[hybrid DFT (HSE06)] BaFeLaMg₂ (P4/mmm), (001)-plane biaxial strain: +1%: theoretical energy gap = 0.00 eV
[DFT (PBEsol)] GaGeP (P3m1): harmonic mean of the directional hole effective masses = 0.127 m_0, Hill shear modulus = 51.79 GPa, isotropic Young's modulus in the Voigt–Reuss–Hill (VRH) scheme = 127.1 GPa, C11 = 154.3 GPa, C12 = 43.44 GPa
[DFT (PBEsol)] Sc₂W (I4/mmm): D(E) averaged from about 0.2 eV below to about 0.2 eV above EF = 1.462 states/eV per atom, average Fermi velocity = 3.115 10⁵ m/s
[DFT (PBEsol)] Pt₇Sc (Fm3̄m) (remark: doubtful): D(E) averaged from about 0.2 eV below to about 0.2 eV above EF = 0.991 states/eV per atom
[BEEF-vdW] Al₃CuLiNiY₃ (P6̄2c), (0001)-plane biaxial strain: +1.6%: D(E) averaged from about 0.4 eV below to about 0.4 eV above EF = 0.811 states/eV per atom
[DFT (r2SCAN)] Ti3Ge (Pm-3n): min. optical phonon freq. at Γ (imag. as negative) = 138.4 1/cm
[mBEEF] Ga₄SnSr₂Zn₃ (P4̄m2) (remark: doubtful: it includes the strain energy of another functional's geometry): formation energy = -0.39 eV atom⁻¹
[DFT (PBEsol)] Ba₂LaO₆Ta (P2₁/c): conduction-band effective mass = 0.73 m_0
[SevenNet-l3i5 (machine-learned potential)] Ni10HgAu (C2/m), +2.25% shear strain between [010] and [100]: elastic strain energy = 1.725 meV/atom, τ = 2.016 GPa
[DFT (r2SCAN)] Fe₂Ni₃Pt (P4/mmm), (001)-plane biaxial strain: -0.8%: magnetic moment = 1.32 Bohr magnetons per atom
[BLYP] H₆Rb₃Re (Fm3̄m): magnetic moment = 0.20 Bohr magnetons per atom
[vdW-DF] MnAl12 (Im-3), +1.5% biaxial strain in the (001) plane, other dimensions held: D(E) averaged from about 0.4 eV below to about 0.4 eV above EF = 0.307 states/eV per atom